Calculated properties

tetragonal BCu₂GaSe₄ (#82) by r2SCAN -> electron effective mass 0.15 m_e
rhombohedral N₈Nd₅Pm₃ (#166) by r2SCAN -> electron effective mass 0.12 m_e
C6H10Cl2N2O (P-1) by r²SCAN+rVV10 -> electron effective mass 4.00 m_e
triclinic C₅H₆AgClN₂O₄ (#2) by r²SCAN+rVV10 -> electron effective mass 3.80 m_e
trigonal Cr₂KO₈Sc (#164) by r2SCAN -> electron effective mass 2.00 m_e
tetragonal NiO₆PdTe (#102) by r²SCAN+U -> electron effective mass 0.78 m_e
Ag2HgTcF8 (P2/m) by r2SCAN -> electron effective mass 0.69 m_e
rhombohedral Cl₆HoLiNa₂ (#146) by r²SCAN+rVV10 -> electron effective mass 4.60 m_e
NASICON-type NaO₁₂P₃Sn₂ (#148) by r2SCAN -> electron effective mass 0.52 m_e
monoclinic BrCl₅K₆ (#12) by r²SCAN+rVV10 -> electron effective mass 0.44 m_e
monoclinic CeCsS₄Ti (#11) by r²SCAN+rVV10 -> electron effective mass 31.00 m_e
trigonal Cl₆PuRbSc (#163) by r²SCAN+rVV10 -> electron effective mass 22.00 m_e
PbGaO(BO3) (Pnma) by r2SCAN -> electron effective mass 0.86 m_e
monoclinic GaI₂K (#8) by r²SCAN+rVV10 -> electron effective mass 0.36 m_e
rhombohedral potassium chromium disulfide (KCrS₂) (#166) by r2SCAN -> electron effective mass 0.67 m_e
hexagonal silver(I) iodide (AgI) (#186) by r²SCAN+rVV10 -> electron effective mass 0.26 m_e; vs measured: AgI (phase not stated): electron mass 0.53 m_e (weighted average over directions)
tetragonal Ba₅O₂₁Yb₈Zn₄ (#87) by r2SCAN -> electron effective mass 34.00 m_e
tetragonal Mg₅STe₄ (#119) by r²SCAN+rVV10 -> electron effective mass 0.31 m_e
PbZrGeO5 (C2/c) by r2SCAN -> electron effective mass 1.10 m_e
monoclinic Br₄LiSc (#10) by r²SCAN+rVV10 -> electron effective mass 1.60 m_e
triclinic ClCuGaI₃ (#1) by r²SCAN+rVV10 -> electron effective mass 0.97 m_e
KCoScCl6 (C2) by r²SCAN+U+rVV10 -> electron effective mass 26.00 m_e
monoclinic FeIrKO₆ (#5) by r²SCAN+U -> electron effective mass 5.50 m_e
PbIn2S4 (Pnma) by r2SCAN -> electron effective mass 0.82 m_e
monoclinic Cs₃DyNd₂O₆ (#12) by r2SCAN -> electron effective mass 0.50 m_e
triclinic C₂₀H₁₂N₂O₈ (#2) by r²SCAN+rVV10 -> electron effective mass 6.70 m_e
Ba2GeS4 (Pnma) by r²SCAN+rVV10 -> electron effective mass 0.63 m_e
tetragonal zirconium monosulfide (ZrS) (#109) by r2SCAN -> electron effective mass 0.38 m_e
tetragonal vanadium(III) fluoride (VF₃) (#88) by r²SCAN+U -> electron effective mass 6.00 m_e
rhombohedral AsBr₄P₃Sr₈ (#166) by r²SCAN+rVV10 -> electron effective mass 0.46 m_e
rock-salt cadmium selenide by HSE06 + spin-orbit coupling -> electron effective mass 0.18 m_e; vs measured: CdSe (P63mc): electron mass 0.13 m_e (at Γ)
tetragonal BiEu₂Rb₂Sb (#99) by r²SCAN+rVV10 -> electron effective mass 0.87 m_e